Computed values

CH3CH2O/Ru(0001) with 1.9 EtCp nm⁻² preadsorbed, 1.59 nm² cell; rev-vdW-DF2; shortest interfacial O–Ru bond, adsorbate O to surface Ru 2.17 Å; longest intra-adsorbate C-H bond length 1.11 Å; internal C-C bond length of the adsorbate 1.52 Å; internal C-O bond length of the adsorbate 1.43 Å